Simulation summary

RPBE//r2SCAN+rVV10 gives a neutral Bi atom on Si's site in H-terminated Si(001)-(2×1) under −3.0% biaxial strain (lateral cell size 2.22 nm²) (remark: r2SCAN+rVV10 missed its lab check; a state is metallic, and so sensitive to the k-mesh) a segregation energy from the ninth atomic layer to the top atomic layer, with that site's H gone to the gas as ½ H2 (negative if favourable) of -1.95 eV.